Calculated properties

Crystal, Space group, System, Theory, Remark, Static relative permittivity
monoclinic Al₂Ga₂O₈Si, "C2/m, no. 12", -, PBEsol, -, 9.5
orthorhombic ordered Sn₀.₂₅Si₀.₇₅O₂, "Pmmm, no. 47", -, PBEsol, -, 15.8
K2Li2TiSe4, C222, +0.75% shear strain between [100] and [001], PBEsol, -, 11.5
cubic Be₄OSe₃, "P-43m, no. 215", -, LDA, -, 9.5
orthorhombic AgBaS₂ScSe, "Cmcm, no. 63", at 2 GPa, r²SCAN, -, 23.2
K2Li2SeTe, P4mm, -, PBEsol, -, 8.7
isokite (CaFMgO₄P), -, [100]–[010] shear strain: +1.12%, r²SCAN, -, 12.6
trigonal AgS₂Y, "P3m1, no. 156", -, PBEsol, -, 14.3
KTl2TaSe4, I-42m, -, PBEsol, -, 16.0
tetragonal CdMg₂O₄Zn, "P-4m2, no. 115", uniaxial strain ε = +1% along [001], PBEsol, doubtful, 8.1
trigonal CdLiNaO₂, "P3m1, no. 156", (11-20)-plane biaxial strain: -1.5%, PBEsol, doubtful, 10.7
monoclinic AsAu₂O₈P, "C2, no. 5", -, r2SCAN+D3(BJ)-ATM, -, 6.0
Mg6Se2TeS3, P1, -, r²SCAN, -, 6.8
triclinic FLaO₃Te, "P-1, no. 2", -, PBEsol, -, 9.5
monoclinic Cl₂La₂OS₃Sr₂, "Pm, no. 6", -, r²SCAN, -, 8.3
monoclinic C₃Cd₂N₆Zn, "C2/m, no. 12", (010)-plane biaxial strain: +1%, PBEsol, -, 15.6
monoclinic ClHORb₂, "P2₁/m, no. 11", -, PBEsol, -, 7.0
tetragonal zirconium(IV) selenide, "I-42d, no. 122", -, PBEsol, -, 9.7
tetragonal ClLuO₄Sb₂, "P4/mmm, no. 123", "+2.4% (100) biaxial strain, out-of-plane dimension fixed", r²SCAN, doubtful: two programs disagree under PBEsol, 64.6
tetragonal O₅PTa, "P4/nmm, no. 129", at 10 GPa, PBEsol, -, 14.0
rhombohedral Be₃SeTe₄Zn₂, "R3m, no. 160", uniaxial strain ε = -1.5% along [11-20], PBEsol, doubtful, 9.6
monoclinic Mg₂O₄Zr, "C2/m, no. 12", -, PBEsol, -, 14.7
Ga7P6As, R3m, -, PBEsol, doubtful, 13.0
SrCa4O5, C2/m, -1.6% biaxial strain in the (001) plane, PBEsol, -, 16.8